With optB86b-vdW, we obtain for orthorhombic ZrTaNbMoS₈ (Pmm2) (remark: doubtful: a missing or small moment may come from starting with too little spin, or none) a total magnetic moment per atom of 0.00 μ_B/atom.

With r2SCAN, we obtain for orthorhombic Eu₂Zn₄Si₃Ge (Amm2) a total magnetic moment per atom of 1.39 μ_B/atom.

Experimentally, CoPd3 (phase not stated) has a saturation moment per atom of 0.85 μB (extrapolated to 0 K and infinite field, magnetic induction). With mBEEF, we obtain for tetragonal CoPd₃ (I4/mmm) a total magnetic moment per atom of 0.75 μ_B/atom.

With PBEsol, we obtain for a (100)-oriented tetragonal EuAu₂Ge₂ surface (I4/mmm) (8.8 Å thick layer) a total magnetic moment per atom of 1.38 μ_B/atom.

With HSEsol, we obtain for a (100)-oriented tetragonal Sr₂Fe₂OSe₂F₂ surface (I4/mmm) (6.0 Å thick layer) (remark: doubtful: the result may owe much to the strain of another method's geometry) a total magnetic moment per atom of 0.82 μ_B/atom.

Calculations on a (101)-oriented tetragonal SrMnSb₂ surface (P4/nmm) (12.2 Å thick layer) with HSEsol (remark: not the ground state) yield a total magnetic moment per atom of 1.09 μ_B/atom.

With PBEsol+SOC, we obtain for a (0001)-oriented hexagonal RhCo₃ surface (P6₃/mmc) (4.1 Å thick layer) a total magnetic moment per atom of 1.59 μ_B/atom.

Calculations on a (110)-oriented tetragonal Ta₂MnFe surface (P4/mmm) (8.6 Å thick layer) with rVV10 yield a total magnetic moment per atom of 0.20 μ_B/atom.

Calculations on hexagonal TiMnSb (P6₃/mmc) with LDA (remark: doubtful) yield a total magnetic moment per atom of 0.74 μ_B/atom.

With HSE06, we obtain for a (001)-oriented orthorhombic CrGe₂ surface (Pnma) (4.1 Å thick layer) a total magnetic moment per atom of 1.20 μ_B/atom.

With PBEsol, we obtain for monoclinic Mn₄AlFeCo₂C₈ (C2) a total magnetic moment per atom of 0.01 μ_B/atom.

With HSE06, we obtain for a (100) film of SrRhZn (about 9 Å thick (on the ordered crystal's own axes), with Ru for the outermost Rh) a total magnetic moment per atom of 0.17 μ_B/atom.

With optPBE-vdW, we obtain for hexagonal NpIrSn (P6̄2m) a total magnetic moment per atom of 1.11 μ_B/atom.

Calculations on a (110)-oriented monoclinic Mn₂Fe₃Co₂ surface (C2/m) (11.4 Å thick layer) with PBEsol yield a total magnetic moment per atom of 1.83 μ_B/atom.

With r2SCAN, we obtain for tetragonal TbIr₂Si₂ (I4/mmm) a total magnetic moment per atom of 1.24 μ_B/atom.

Calculations on a film with its surfaces parallel to the (110) planes of ordered W₀.₅Mo₀.₅Pt₂ (≈8 Å thick, Mo → Fe substitution at the outermost Mo sites) with r2SCAN yield a total magnetic moment per atom of 0.35 μ_B/atom.

With HSE06, we obtain for a (101̄0)-oriented hexagonal Nb₂Mn₃Al surface (P6₃/mmc) (4.2 Å thick layer) a total magnetic moment per atom of 1.61 μ_B/atom.

Calculations on a (010)-oriented monoclinic Cs₂K₂OsO₄ surface (C2/m) (12.8 Å thick layer) with HISS yield a total magnetic moment per atom of 0.22 μ_B/atom.

With HISS, we obtain for an isolated sheet of monoclinic Hf₄VS₈Se₂ (Cm) (layer count 2) a total magnetic moment per atom of 0.07 μ_B/atom.

With PBEsol, we obtain for a (112̄0)-oriented hexagonal CsNiBr₃ surface (P6₃/mmc) (14.8 Å thick layer) a total magnetic moment per atom of 0.40 μ_B/atom.

With r2SCAN, we obtain for a (110)-oriented tetragonal Zr₄FeCu₃ surface (P4/mmm) (9.0 Å thick layer) a total magnetic moment per atom of 0.19 μ_B/atom.

With PBEsol, we obtain for a film with its surfaces parallel to the (001) planes of Pd₂Ni (roughly 12 Å in thickness, a {110} face of the cubic parent, outermost palladium substituted with platinum) a total magnetic moment per atom of 0.55 μ_B/atom.

Calculations on ZrMn6AlIn5 (P-6m2) with BEEF-vdW yield a total magnetic moment per atom of 1.30 μ_B/atom.

With HSE06, we obtain for tetragonal Cu₂ZrF₈ (I422) a total magnetic moment per atom of 0.18 μ_B/atom.

Calculations on tetragonal MnPdGa₂ (P4/mmm) with HSE12s yield a total magnetic moment per atom of 0.85 μ_B/atom.

With EV93, we obtain for a (100)-oriented tetragonal Co₃Si surface (I4/mmm) (7.1 Å thick layer) a total magnetic moment per atom of 0.88 μ_B/atom.

With HSE06, we obtain for trigonal Ir₂BiO₆ (P3̄1m) (remark: not the ground state) a total magnetic moment per atom of 0.33 μ_B/atom.

With r2SCAN, we obtain for the (100) surface of Co3Cu4 (I4mm) (3.7 Å film) a total magnetic moment per atom of 0.83 μ_B/atom.

With PBEsol, we obtain for a (112̄0)-oriented hexagonal MoRu₄Co surface (P6̄m2) (8.1 Å thick layer) a total magnetic moment per atom of 0.30 μ_B/atom.

With PBEsol, we obtain for a (112̄0)-oriented trigonal Ir₂CoAl surface (P3m1) (5.4 Å thick layer) a total magnetic moment per atom of 0.40 μ_B/atom.

With HSE06, we obtain for a film with its surfaces parallel to the (101̄0) planes of RuCoCu (roughly 9 angstroms thick) a total magnetic moment per atom of 1.10 μ_B/atom.

Calculations on tetragonal WRhNi₆ (I4/mmm) with r2SCAN yield a total magnetic moment per atom of 0.25 μ_B/atom.